Q: What does HSE06 give for the C_Ge-v_Ge complex in diamond-cubic Ge (lowest-energy configuration for each charge state)?
A: The relaxation volume (charge -2, Fermi level at the valence band top) is -32.0 Å³, the relaxation volume (charge -2, Fermi level at the conduction band bottom) is -48.3 Å³, the slope of the formation energy with tensile biaxial strain in the (001) plane (charge -2, Fermi level at the valence band top, minimum over orientations) is 166 meV/%, the slope of the formation energy with tensile biaxial strain in the (001) plane (charge -2, Fermi level at the valence band top, maximum over orientations) is 234 meV/%, the slope of the formation energy with tensile strain under uniaxial stress along [110] (charge -2, Fermi level at the valence band top, minimum over orientations) is 46 meV/% and the slope of the formation energy with tensile strain under uniaxial stress along [110] (charge -2, Fermi level at the valence band top, maximum over orientations) is 183 meV/%.

Q: What does r2SCAN give for the Fe_Ga-Mg_Ga complex in monoclinic Ga2O3 (lowest-energy configuration for each charge state) (remark: not checked against measurements)?
A: The relaxation volume (charge +1, Fermi level at the valence band top) is -1.2 Å³ and the relaxation volume (charge +1, Fermi level at the conduction band bottom) is 6.0 Å³.